Computed values

Crystal; System; Method; Remark; Result
reaction Ir(CH2CHCHCH2)(Cp)* → Ir(cyclo[CCHCHCHCH])(CH2CHCHCH2)* + H* on Ir(111) precovered with 1.9 (Cp) per nm²; surface cell area 1.61 nm²; harmonic transition-state theory on rev-vdW-DF2; "this method missed its lab check on clean surfaces' barriers; the layer has a lower arrangement that the search missed; any barrier to entering the layer is left out; may be too fast, as any rise to the separated fragments isn't counted"; log10 of the reactive sticking coefficient at 300 °C, neglecting site blocking by the layer 0.0
surface reaction MoOCl4_ad → MoCl4_ad + O_ad on Si-terminated Mo3Si(110) in the presence of 17.7 coadsorbed Mo per nm²; surface cell area 1.35 nm²; harmonic transition-state theory on r²SCAN+rVV10//rev-vdW-DF2; "the same calculation in rev-vdW-DF2 missed its lab check on clean surfaces' barriers; the saddle has no imaginary mode on a rigid slab; may be too fast, as any rise to the separated fragments isn't counted; a reactant or product has no intact minimum"; common logarithm of the reaction probability per molecule striking the surface from the gas at 300 °C 0.0
surface reaction H2O_ads → OH_ads + H_ads on Ru(10-15) with 5.9 × 10¹⁴ cm⁻² of preadsorbed C2H5; surface cell area 1.35 nm²; harmonic transition-state theory on RPBE//rev-vdW-DF2; "the layer has a lower arrangement that the search missed; the search may have missed a lower arrangement of the layer; any barrier to entering the layer is left out"; log10 of the reactive sticking coefficient at 300 °C, neglecting site blocking by the layer -12.4
formation of 2 NH2* from N2H4* on Mo(110) with acac preadsorbed at an areal density of 2.3 nm⁻²; 1.75 nm² cell, acac: acetylacetonate; harmonic transition-state theory on RPBE//rev-vdW-DF2; "the layer has a lower arrangement that the search missed; any barrier to entering the layer is left out"; log10 of the reactive sticking coefficient at 300 °C, neglecting site blocking by the layer -2.9
surface reaction Ti(CH3)Cl3* → TiCl3* + CH3* over Si-terminated C54-phase TiSi2(111) pre-covered by 8.8 Si atoms per square nanometre; surface cell area 1.36 nm²; harmonic transition-state theory on RPBE//rev-vdW-DF2; may be too fast, as any rise to the separated fragments isn't counted; common logarithm of the reaction probability per molecule striking the surface from the gas at 300 °C -13.0
the reaction RuH2(PF3)4* → RuH(PF3)4* + H* on Al-terminated RuAl(100) precovered with 2.5 CH3 per nm²; 1.61 nm² cell; harmonic transition-state theory on RPBE//rev-vdW-DF2; "any barrier to entering the layer is left out; only an estimate, as no saddle converged; may be too fast, as any rise to the separated fragments isn't counted"; log10 of the reactive sticking coefficient at 300 °C, neglecting site blocking by the layer -13.6
the reaction Rh(hfac)(CO)2* → Rh(CF3C(O)CC(CF3)O)(CO)2* + H* on Rh(111) precovered with 11.4 Al per nm²; 1.57 nm² cell, hfac: hexafluoroacetylacetonate; harmonic transition-state theory on r²SCAN+rVV10//rev-vdW-DF2; "the same calculation in rev-vdW-DF2 missed its lab check on clean surfaces' barriers; the layer has a lower arrangement that the search missed; the surface itself rearranges; the layer rearranges into a higher form than its reference, and a lower one may exist; the search may have missed a lower arrangement of the layer; the slab's lower magnetic state isn't used; may be too fast, as any rise to the separated fragments isn't counted"; common logarithm of the reaction probability per molecule striking the surface from the gas at 300 °C 0.0
elementary step Si2Cl6* → SiCl2SiCl3* + Cl* on the Si termination of tetragonal MoSi2(112) at 4.8 nm⁻² I precoverage; surface cell area 1.24 nm²; harmonic transition-state theory on RPBE//rev-vdW-DF2; "the barrier may be too high, as the path starts above the reactants' lowest state; the surface itself rearranges; the layer rearranges into a higher form than its reference, and a lower one may exist; may be too fast, as any rise to the separated fragments isn't counted"; log10 of the reactive sticking coefficient at 300 °C, neglecting site blocking by the layer -39.5
the reaction TaF5* → TaF4* + F* on Si-terminated TaSi2(10-12) precovered with 7.9 Cl per nm²; 1.53 nm² cell; harmonic transition-state theory on RPBE//rev-vdW-DF2; "the surface itself rearranges; counts from the reactant's rearranged layer; the top may be too high, as its layer is in a higher form than the reactant's; may include a further rebuilding of the surface; may be too fast, as any rise to the separated fragments isn't counted"; log10 of the reactive sticking coefficient at 300 °C, neglecting site blocking by the layer -30.5
surface reaction CH3CHCH2* → CH2CHCH2* + H* over IrSi(011), Si-terminated, axes b < a < c, with a preadsorbed Si density of 15.3 per nm²; surface cell area 1.57 nm²; harmonic transition-state theory on r²SCAN+rVV10//rev-vdW-DF2; "the same calculation in rev-vdW-DF2 missed its lab check on clean surfaces' barriers; the barrier may be too high, as the path starts above the reactants' lowest state; the layer is metastable"; common logarithm of the reaction probability per molecule striking the surface from the gas at 300 °C -1.8
surface reaction Si3H8_ad → SiH3SiHSiH3_ad + H_ad on Si-terminated NbSi2(10-12) in the presence of 6.5 coadsorbed Br per nm²; surface cell area 1.53 nm²; harmonic transition-state theory on rev-vdW-DF2; "this method missed its lab check on clean surfaces' barriers; the surface itself rearranges; the layer rearranges into a higher form than its reference, and a lower one may exist; the barrier may be far too high, as the top wasn't joined to the reactant; getting through the layer probably has a higher barrier; no saddle, as the path falls straight to the products"; log10 of the reactive sticking coefficient at 300 °C, neglecting site blocking by the layer -10.2
reaction Cu(hfac)(cod)* → Cu(cod)* + hfac* on Al-terminated θ-CuAl2(001) precovered with 21.9 Cu per nm²; 1.83 nm² cell, cod: 1,5-cyclooctadiene, hfac: hexafluoroacetylacetonate; harmonic transition-state theory on r²SCAN+rVV10//rev-vdW-DF2; "the same calculation in rev-vdW-DF2 missed its lab check on clean surfaces' barriers; the saddle has no imaginary mode on a rigid slab; the surface itself rearranges; counts from the reactant's rearranged layer; the layer is metastable; an earlier saddle may be higher; may be too fast, as any rise to the separated fragments isn't counted"; common logarithm of the reaction probability per molecule striking the surface from the gas at 300 °C 0.0